DFT results

Q: What does PBEsol give for MnCo2In (Fm-3m)?
A: The magnetic moment is 1.07 μB/atom.

Task: estimate the MACE-MPA-0 (machine-learned potential) result for YZnAsO (R-3m).
Answer: lowest zone-centre optic mode frequency (negative when imaginary) 72.80 cm-1

Q: What does HSEsol+SOC give for TaAg2Cu3 (P4mm)?
A: The calculated energy gap is 0.00 eV.

Q: What does HSE06 give for Au2InSn2Sb (P-4m2)?
A: The calculated energy gap is 0.00 eV.

Task: estimate the r2SCAN result for ThSi2-type BaGe2 (I41/amd).
Answer: density of states within about 0.2 eV of the Fermi energy 0.356 states/eV per atom, (ρλ)_avg over directions 34.10 10⁻¹⁶ Ω m², in-plane ρλ product 29.73 10⁻¹⁶ Ω m² and out-of-plane (c-axis) ρλ product 48.29 10⁻¹⁶ Ω m²

Q: What does PET-OMAD-S (machine-learned potential) give for InAlSb2 (P3m1)?
A: The incompressibility is 46 GPa.

Q: What does r²SCAN+D3(BJ)-ATM give for GeSi5N8 (F-43m) (under uniaxial strain of +1.6% in the [111] direction, other dimensions fixed)?
A: The calculated energy gap is 3.96 eV.

Task: estimate the r²SCAN+SOC result for TaPt5 (C2/m).
Answer: average volume per atom 15.5 A^3/atom

Q: What does PET-OMat-S+D3(BJ) (machine-learned potential) give for Zn2SeTe (I-42d)?
A: The C44 is 34.31 GPa, the Poisson's ratio (Hill) is 0.310, the longitudinal sound velocity vl (polycrystalline) is 3.955 km s⁻¹, the transverse acoustic velocity vT in polycrystalline form is 2.077 km s⁻¹ and the Debye temperature from elastic constants is 235.5 K.

Q: What does SevenNet-l3i5 (machine-learned potential) give for CsRbK2OI2 (I4mm)?
A: The lowest zone-centre optic mode frequency (negative when imaginary) is 29.13 cm-1.

Task: estimate the MACE-MPA-0 (machine-learned potential) result for NiPd4Bi (C2/m).
Answer: average volume per atom 16.1 A^3/atom

Task: estimate the PBEsol result for Ga2Al3Sb5 (R3m).
Answer: calculated energy gap 0.53 eV

Task: estimate the r2SCAN result for PdSe6Br2 (P-1) (remark: doubtful: it includes the strain energy of another functional's geometry).
Answer: enthalpy of formation -0.22 eV per atom

Task: estimate the r2SCAN result for K2GaScO4 (P2/m).
Answer: average volume per atom 12.9 A^3/atom

Task: estimate the TASK result for Ca2PtSe (P4/mmm) (on the lattice of Ba2PtSe).
Answer: calculated min. direct gap 1.806 eV

Q: What does rVV10 give for SbNTe (P21/c) (+3% (001) biaxial strain) (remark: doubtful: the result may have an error that comes from the set-up or the analysis)?
A: The lowest zone-centre optic mode frequency (negative when imaginary) is -28.50 cm-1.